Simulation summary

| Formula | Space group | System | experiment | Theory | Theoretical smallest direct gap [eV] |
|---|---|---|---|---|---|
| PbMg2SeTe2 | Cm | - | - | optB86b-vdW+U | 1.523 |
| GaAsP2Se6 | R3 | - | - | PBE0@PBE | 1.961 |
| Cd5S4Se | Cm | - | - | PBEsol | 0.836 |
| Al4SbAs3 | P-43m | at the lattice parameters of Ga4SbAs3 | - | PBE0 | 2.143 |
| Ga3NSe3 | P-62m | - | - | PBE+D3(BJ) | 1.472 |
| KSrLaWO6 | F-43m | - | - | HSE06@PBE | 4.287 |
| rutile hafnium(IV) oxide | - | uniaxial [110] strain of +1% | unstrained HfO2 (phase not stated): smallest direct gap = 5.9 eV | revPBE | 4.121 |
| HfSnO4 | Cmmm | pressurized to 8 GPa | - | PBEsol | 2.567 |